DFT results

We ran PBEsol+U on a (100)-oriented surface of TaNiO4 [I41md] (9.8 Å thin film) and found that its E_vac − E_VBM is 7.2 eV.
We ran DFT (PBEsol) on the (100) surface of In4AlP3Sb2 [I-4m2] (8.6 Å film) and found that its E_vac − E_VBM is 4.7 eV.
We ran HSE06 hybrid DFT on the (100) surface of Y2Sc2AlN5 [C2/m] (14.1 Å film) and found that its E_vac − E_VBM is 2.9 eV.
When a (100) film of CsAgBr2 (about 10 Å thick) is calculated with DFT (PBEsol), the E_vac − E_VBM is 5.4 eV.